Computed values

* C on O's site near the interface of amorphous SiO2 on amorphous InGaZnO4 (model 2), 4.0 Å into the amorphous InGaZnO4 from interface 1: HISS (remark: one site in one model; a metastable level in HSE06; the glass itself may hold the carrier; the same calculation in HSE06 missed its lab check) -1/-2 trap level above the valence band edge of amorphous InGaZnO4 3.14 eV
* amorphous HfO2 with 6.7 OH per nm², reaction O-H* + Hf(NMe2)4 → O-Hf(NMe2)3* + HNMe2 (Hf(NMe2)4 = tetrakis(dimethylamido)hafnium) at a full inhibitor layer of 2,2,6,6-tetramethyl-3,5-heptanedione (enol) (bound by Hthd + OH* → C11H19O2* + H2O; 1.7 per nm²), 1.19 nm² cell: HSE06-D3(BJ)//r2SCAN+rVV10 (remark: not checked against measurements; a surface atom is drawn up, over an unknown barrier; an unconfirmed saddle; one patch of a glass that a learned potential made) saddle-point energy relative to the isolated reactants 1.20 eV, ΔE‡ (from the adsorbed state) 1.90 eV, ETS(inhibited) − ETS(uninhibited), each at its best site 3.26 eV
* hydroxylated α-Al2O3(0001), with 15.3 bridging OH per nm², surface O atom (bonded to 2 Al, and to Si of the adsorbate; accepting an H bond from O; 0.1 Å above the adsorbate-free surface's top heavy atom) beside the adsorbed product of the step O-H* + SiH2(NEt2)2 → O-SiH2(NEt2)* + HNEt2, coverage 0.73 per nm²: r2SCAN on r2SCAN+rVV10 geometries (remark: the product may have lower forms) Bader effective charge of oxygen in the ground state -1.64 e, Q_Bader of O (final state, incl. core-hole charge) -0.95 e
* bilayer of α-In2Se3 (fourfold side up) on α-In2Se3 (fourfold side down) midway between AbBcA BcAaB and AbBcA CaBbC stacking, stacking order: bottom → top, anions: uppercase: optB86b-vdW (remark: not checked against measurements; sensitive to the choice of valence shells) energy relative to AbBcA BcAaB stacking 32.91 meV per unit cell, interlayer gap Δz between the interfacial atomic planes 3.073 Å